First-principles data

Task: estimate the r²SCAN result for W on Zn's site in ZnInGaO4 in R3m (remark: the spin is unsure).
Answer: number of unpaired electrons in the +4 charge state 0.0, number of unpaired electrons in the +3 charge state 1 and on-site magnetic moment of W in the +3 charge state, integrated over the PAW sphere 0.79 Bohr magnetons

Task: estimate the transition-state theory on HSE06-D3(BJ)//r²SCAN+rVV10 with a CCSD(T) cluster correction result for the etch step (*O)SiF3 + HF(g) → *OH + SiF4(g) (HF breaking the last Si-O back bond; once the site has reacted with 1 HF) on (0001)-oriented α-quartz (SiO2) with surface fluorine at an areal density of 9.7 atoms/nm² (1.44 nm² cell) (remark: r2SCAN+rVV10 missed its lab check on barriers).
Answer: log₁₀[r(1 Torr, 25 °C)/s⁻¹] for reaction from the gas phase (r per free site) -16.5, log₁₀[r(1 Torr, 250 °C)/s⁻¹] for reaction from the gas phase (r per free site) -8.7, log₁₀[r(1 Torr, 600 °C)/s⁻¹] for reaction from the gas phase (r per free site) -4.4, log10 of the forward rate constant (s⁻¹) at 25 °C, starting from the adsorbed reactant -10.6 and log10 of the forward rate constant (s⁻¹) at 250 °C, starting from the adsorbed reactant -1.4

Task: estimate the r²SCAN+rVV10 result for a supported Au_4 cluster on bare m-HfO2(-111) (lowest heaped or upright form).
Answer: smallest Au-Au separation within the cluster 2.51 Å, shortest interatomic distance to O in the surface 2.06 Å, Bader net charge on the supported cluster (positive = electron-deficient) -0.18 e, net Hirshfeld spin moment of the cluster 0.0 Bohr magnetons and E_adh (vs. isolated cluster at its as-adsorbed geometry, positive if bound) 3.90 eV

Q: What does HSE06+rVV10 on r²SCAN+rVV10 geometries give for a single W adatom on suspended single-layer 1H-MoS2 containing one S vacancy in its upper face, at 4% biaxial tension (remark: not checked against measurements)?
A: The permeation barrier through the sheet from the upper side, relative to the adsorption site where the atom lands is 2.13 eV and the through-layer migration barrier for an atom landing on the lower face, relative to its landing site is 2.13 eV.

Q: What does HSE06 ΔSCF on r²SCAN+rVV10 geometries give for a C atom (in C3H9OSi; bonded to 3 H and Si; one of 3 alike) of reacted SiMe3(OMe) (split into C3H9OSi (on Si) and CH3 (on Si)) on bare Si(100) in the p(2×2) buckled-dimer reconstruction (coverage 0.85 per nm²) (remark: not checked against measurements; other products may be lower)?
A: The core-level C 1s binding-energy shift (relative to C bonded to 3 H and Si in gaseous SiMe3(OMe)) is -0.69 eV.

Q: What does r²SCAN ΔSCF on r²SCAN+rVV10 geometries give for a C atom (bonded to 3 H and C; one of 3 alike) of intact adsorbed (2,4-dimethylpentadienyl)(ethylcyclopentadienyl)ruthenium on pristine Mo(110) (coverage 0.89 per nm²) (remark: not checked against measurements; partly dissociated, with a bond stretched by over 18%; the hole is probably overscreened in this small cell; a charge-transfer final state, so the main line may lie higher)?
A: The core-level C 1s binding-energy shift (relative to C bonded to 3 H and C in gaseous Ru(EtCp)(dmpd), 1.52 Å from its heavy neighbour, after adding the adsorbate-free surface's work function) is 0.34 eV and the final-state (screening) part of the C 1s shift (relative to C bonded to 3 H and C in gaseous Ru(EtCp)(dmpd), 1.52 Å from its heavy neighbour, after adding the adsorbate-free surface's work function) is -1.13 eV.

Task: estimate the harmonic transition-state theory on optB88-vdW//rev-vdW-DF2 result for the elementary step CH3C(C)CHC(C)CH3* → CH3C(C)CH* + CH3CC* on Ru(0001) at an N precoverage of 3.9 nm⁻² (1.02 nm² cell) (remark: the same calculation in rev-vdW-DF2 missed its lab check on clean surfaces' barriers; the layer rearranges into a higher form than its reference, and a lower one may exist; the search may have missed a lower arrangement of the layer).
Answer: 200 °C forward rate constant, log10(k/s⁻¹) -2.4, 300 °C forward rate constant, log10(k/s⁻¹) 0.4, 400 °C forward rate constant, log10(k/s⁻¹) 2.4 and log10 of the site-normalized backward rate constant in s⁻¹ at unit coverages, 300 °C 6.3

Task: estimate the HSE06-D3(BJ)//r²SCAN+rVV10 result for the etch step (*N)3SiF + HF(g) + H2O(g) → (*N)2SiF2 + *NH + H2O(g) (HF breaking the Si-N back bond, with H2O as the proton's relay) on a-Si3N4 (4.3 F nm⁻², 4.3 NH nm⁻²) (at the Si that starts bonded to F at 1.58, N at 1.73, N at 1.77 and N at 1.80 Å, whose 1.77 Å bond breaks, 1.16 nm² cell) (remark: its edge-sharing tetrahedra may be unusually reactive; one patch of a glass that a learned potential made; one site of one small amorphous model; the surface is metastable, as it has a lower form).
Answer: calculated thin-slab E_gap incl. surface states after reaction and desorption of any volatile product 4.99 eV, top of the slab's occupied states relative to vacuum at the end of the step, with any evolved gas removed -6.75 eV and E_LUMO of the reacted slab (E_vac = 0, any gas product removed) -1.76 eV

Task: estimate the r²SCAN result for PtSrGe in No. 198 (r2SCAN structure).
Answer: ⟨vF⟩ 6.24 ×10⁵ m/s

Q: What does HSE06 on r²SCAN+rVV10 geometries give for a proton bound to oxygen at the 180-degree domain wall on (010) in polar orthorhombic (Pca21) ZrO2 (with the tetragonal pattern kept and the polar layers in register, charge +1, defect at (0.25, 0.75, 0.25) of the non-polar parent's cell, 3-fold O site, one defect per 54 Å² of wall, wall moving with oxygen staying in its cation tetrahedron) (remark: not checked against measurements)?
A: The intrinsic domain-wall motion barrier (no defect) for the same wall area is 0.041 eV.